First-principles data

* Na2BaV2O7 (space group R32): r2SCAN theoretical band gap 4.00 eV
* tetragonal Ga3Rh4MgLa2 (space group P-4m2, no. 115): r2SCAN absorption of a small sphere in water (400 to 700 nm) 15 μm²/μm³, absorption of a small sphere in water (700 to 1350 nm) 5.2 μm²/μm³
* monoclinic Mo3Nb4Ta4 (space group C2/m, no. 12): r2SCAN bulk modulus 207 GPa
* orthorhombic GaPtYLa (space group Amm2, no. 38): r2SCAN volume 24.9 Å³/atom